Calculated properties

| compound | space group | case | functional | result |
|---|---|---|---|---|
| ZrTi4N5 | I4/m | +2.4% uniaxial strain along [100], other dimensions held | PET-MAD-S 1.6 (machine-learned potential) | strain energy 7.990 meV/atom; uniaxial stress (tension positive) 10.32 GPa |
| Ba2La2MnO6 | I4/mmm | -1.5% uniaxial strain along [110] | MACE-MPA-0 (machine-learned potential) | strain energy 1.327 meV/atom; uniaxial stress (tension positive) -1.624 GPa |
| MgZnO2 (magnesium zinc oxide) | Pmn21, orthorhombic | biaxial ε_∥ = +1%, (001) plane | SevenNet-l3i5 (machine-learned potential) | strain energy 1.067 meV/atom; average in-plane stress (σ_xx + σ_yy)/2 (tensile > 0) 1.326 GPa |
| iridium(III) selenide (Ir2Se3) | Pbcn, orthorhombic | biaxial ε_∥ = -1.5%, (001) plane | SevenNet-0 (machine-learned potential) | strain energy 4.142 meV/atom; average in-plane stress (σ_xx + σ_yy)/2 (tensile > 0) -2.391 GPa |